Calculations on La₂PtO₄ (I4/mmm) with hybrid DFT (HSE06) (remark: doubtful) yield a calculated direct gap E_g,dir of 1.656 eV.
Calculations on CdZn3SnO6 (R3m) (+4.5% shear strain between [1-100] and [0001]) with hybrid DFT (HSE06) yield a calculated direct gap E_g,dir of 1.298 eV.
Calculations on ordered Ge₀.₅Si₀.₅O₂ (I4₁md) with r2SCAN0 yield a calculated direct gap E_g,dir of 6.560 eV.
Calculations on FeSeO (P21/c) (at 20 GPa) with hybrid DFT (HSE06) yield a calculated direct gap E_g,dir of 2.968 eV.
Calculations on ordered PbS₀.₆₂₅Se₀.₁₂₅Te₀.₂₅ (P2/m) (uniaxial ε_[001] = +4.5%, ε_⊥ = 0) with hybrid DFT (HSE06) yield a calculated direct gap E_g,dir of 0.754 eV, an E(ε) − E(0) of 13.61 meV per atom and a uniaxial stress σ (positive in tension) of 3.326 GPa.
With hybrid DFT (HSE06), we obtain for MgBe₃Ge₄P₈ (C2) (ε_biax = -1.5% in the (001) plane) a calculated direct gap E_g,dir of 1.623 eV, a reciprocal of the direction-averaged inverse hole effective mass of 0.316 m_0, an E(ε) − E(0) of 5.239 meV per atom and an avg. in-plane stress (+ = tension) of -2.998 GPa.
Calculations on rhombohedral WS₂ with GFN1-xTB (tight binding) (remark: doubtful: it relaxed to a cell whose proportions differ from the given one's by over 8%) yield a calculated direct gap E_g,dir of 2.160 eV. Experimentally, WS2 (R3m) has a smallest direct gap of 2.06 eV (3R, 77 K, A exciton transition energy, exciton binding not added).
Calculations on Pb₅SnSe₆ (P-3m1) (ε_biax = +3% in the (11-20) plane) with LAK yield a calculated direct gap E_g,dir of 0.804 eV.
Calculations on CS2 (P42/mnm) (+2.25% biaxial strain in the (001) plane) with HSE06+D3 yield a calculated direct gap E_g,dir of 4.168 eV.
Calculations on C₄H₆Cl₁₀Ge₄ (P-1) with GW (G₀W₀@PBE) yield a calculated direct gap E_g,dir of 6.601 eV.
With DFT (PBEsol), we obtain for NaLaTi₂O₆ (P4/mmm) a calculated direct gap E_g,dir of 2.130 eV.
Calculations on Ga3Al4P6As (R3m) with DFT (r2SCAN) yield a calculated direct gap E_g,dir of 1.961 eV.
Calculations on Li₂CaPbCl₆ (R3) (+1.5% uniaxial deformation along [0001]) with hybrid DFT (HSE06) yield a calculated direct gap E_g,dir of 5.341 eV, an E(ε) − E(0) of 0.268 meV per atom and a uniaxial stress σ (positive in tension) of 0.325 GPa.
Calculations on Al₂AgAuO₄ (P-6m2) with HSE12s yield a calculated direct gap E_g,dir of 2.922 eV.
Calculations on ordered Ga₀.₂₅Al₀.₇₅P₀.₅As₀.₅ (Amm2) (ε_biax = -1.6% in the (010) plane) with HISS yield a calculated direct gap E_g,dir of 2.213 eV.
With ωB97X, we obtain for BiSbSe₃ (C2/m) a calculated direct gap E_g,dir of 5.053 eV.